DFT results

gas-phase reaction NbF → Nb + F by ωB97M(2)//PBE0-D3(BJ) (remark: not checked against measurements; spin-orbit coupling is treated only roughly) → BDE at 298 K 569.2 kJ/mol